Simulation summary

rev-vdW-DF2 gives Mn_3 on the (101) face of α-cristobalite SiO2, single silanol number 4.9 OH/nm² (unreacted with the surface) (remark: the same calculation in r2SCAN+rVV10 missed its lab check; rests on an intact structure that is metastable against reacting with the surface) an energy of the heaped or upright form less the flat-lying form of 0.17 eV.